DFT-r2SCAN run on amorphous InGaZnO4 with a low mass density of 4.75 g cm⁻³, O atom (bonded to 1 In, 1 Ga and 1 Zn; 3.92 Å from the defect) (the higher in shift of 2 such) at interstitial H (charge +1; as a hydroxyl; nearest metals Zn at 2.5 Å, Ga at 2.6 Å, Zn at 2.6 Å, In at 2.6 Å and In at 2.8 Å) (remark: not checked against measurements; a learned potential made the glass; without the cell's charged background, about 0.2 eV higher per unit of positive charge; with the core hole its sign may differ) finished: O 1s binding energy shift in the initial-state approximation, relative to the O mean in the pristine film = -0.12 eV, O 1s BE shift (initial state only, same atom, defective minus pristine) = -0.02 eV
r²SCAN+rVV10 run on wurtzite GaN containing 58.3 at.% scandium relative to total cations, stress-free, one quasi-random Sc28Ga20N48 cell finished: unit-cell volume per cation site = 25.35 Å^3, ratio of lattice constants c/a = 1.410, mean u parameter = 0.4246
DD-r²SCAN run on beta-Ga2O3 in #12, Na replacing Ga, in its lowest form at each charge (remark: not checked against measurements) finished: minimum principal component of the elastic dipole tensor, charge state -2, Fermi level at the valence band maximum (positive for expansion) = 9.6 eV, middle principal elastic dipole moment at charge -2, Fermi level at VBM (sign convention: positive expands the crystal) = 10.2 eV, maximum principal elastic dipole, charge -2, EF − E_VBM = 0 (positive for expansion) = 13.7 eV
LAK on r²SCAN geometries run on amorphous In-Ga-Zn oxide (In:Ga:Zn = 5:1:3), Zn atom (bonded to 4 O; 3.97 Å from the defect) at an O vacancy holding two H (charge 0; as two H on metals; the missing O was bonded to 3 In and 1 Zn; nearest metals In at 2.0 Å, In at 2.5 Å, Zn at 2.5 Å, In at 2.7 Å and In at 2.8 Å) (remark: such values missed their lab check; a learned potential made the glass; includes a lasting rearrangement of the glass) finished: ⁶⁷Zn NQCC (C_Q) = 19.0 MHz
HSE06 + Boltzmann transport with a constant mean free path run on Ca2Hg in #62, r2SCAN structure, axes b < a < c (remark: not checked against measurements) finished: orbital contribution to the transverse MR ratio (3-axis avg., B·λ = 100 T·nm) = 3.3 %, orbital contribution to the transverse MR ratio (3-axis avg., B·λ = 1000 T·nm) = 56 %, orbital LMR at B × MFP = 100 T nm (mean of three axes) = 2.2 %, orbital LMR at B × MFP = 1000 T nm (mean of three axes) = 31 %
r²SCAN on HSE06 geometries run on zinc-blende GaAs in F-43m, vacancy of Ga, charge -1, spin 1, about C3v symmetry, nucleus: As with 3 Ga at 2.43 Å, 3.63 Å from the atom with the most spin (remark: probably depends on the cell's size; rough, as it's sensitive to the k-mesh) finished: CQ(⁷⁵As) = -48.6 MHz
PBEsol ΔSCF on r²SCAN+rVV10 geometries run on hydroxylated monoclinic ZrO2(-111), with 4.5 bridging OH per nm², surface Zr atom (bonded to 6 O, and to O of the adsorbate; 1.5 Å below the adsorbate-free surface's top heavy atom; one of 2 alike) beside reacted hexafluoroacetylacetone (enol) (split into C5HF6O2 (on Zr) and H (on O)), coverage 0.75 per nm² (remark: its lab check passed, but had no case like this; its calibration, in a metal, may not carry over; other products may be lower; less sure for a transition metal in a compound) finished: Zr 3d5/2 BE (vs. E_vac of the adsorbate-free surface, one-point calibration to experiment) = 185.87 eV
HISS + transition-state theory with r²SCAN prefactors run on an O vacancy in amorphous In-Ga-Zn oxide (In:Ga:Zn = 2:1:3), mean over samples (remark: a learned potential made the glass; not checked against measurements) finished: log10 of the defect diffusion coefficient in cm²/s for charge state +2 at 100 °C = -22.4, log10 of the defect diffusion coefficient in cm²/s for charge state +2 at 200 °C = -17.9, log10 of the defect diffusion coefficient in cm²/s for charge state +2 at 300 °C = -15.0, log10 of the defect diffusion coefficient in cm²/s for charge state +2 at 400 °C = -12.9
DFT-r2SCAN run on ZnO, Ru replacing Zn, in its lowest form at each charge (remark: not checked against measurements) finished: (2+/+) charge transition level above the VBM = 0.69 eV, pressure coefficient of the (+2/+1) charge transition level with respect to the valence band edge = -14 meV/GPa, pressure coefficient of EC − ε(+2/+1) = 24 meV/GPa
DFT (LDA) run on rutile TiO2 with 1 Ge for Ti in 8 formula units, stress-free (remark: not checked against measurements) finished: ΔE relative to 0.875 TiO2 (rutile) + 0.125 GeO2 (rutile) = 30.3 meV per formula unit
ωB97M(2)//PBE0-D3(BJ) run on the gas-phase reaction Ga(MeCp) → Ga + MeCp (remark: not checked against measurements) finished: bond dissociation enthalpy (BDE) at 298 K = 353.3 kJ/mol
PBE0-D3(BJ)/SMD//B3LYP-D4 run on Zr-O hydrolysis step in acidic wet etching of ZrO2 (modeled by the ZrF3-OZr(OH)3 cluster) with aqueous H3O⁺, 3 further explicit waters, etchant at 1 mol/L, hydrolysis (remark: this method missed its lab check; the change with temperature is unreliable; the metal has fewer neighbors than in many solids, so may react far more easily than its film; the metal may hold too few waters; ωB97M-V's barriers on metals are below measured ones; forms with a further bridge, which can be much lower, were left out) finished: base-10 logarithm of the per-bond Eyring rate in s⁻¹ at 80 °C and an etchant concentration of 1 mol L⁻¹ = 6.0, base-10 logarithm of the per-bond Eyring rate in s⁻¹ at 160 °C and an etchant concentration of 1 mol L⁻¹ = 7.5